Simulation summary

B1 holmium monotelluride was studied in DFT-r2SCAN, where its E_f equals -1.47 eV per atom.
Mn₂VOF₅ (P1) was studied in r2SCAN+U, where its volume per atom equals 12.4 Å^3/atom.
Within DD-r2SCANH, akimotoite (magnesium metasilicate) is found to have a computed band gap E_g of 10.26 eV. In the lab, MgSiO3 (enstatite, Pbca) shows a band gap of 8.8 eV (300 K, normal-incidence specular reflectance).
Within DFT-r2SCAN, Mn₂Ga₂O₇ (Fd3̄m) is found to have a maximum local moment m_max of 2.50 μB, a magnetization of 0.67 T and an energy change from FM to the most stable non-FM ordering of 13 meV per magnetic atom.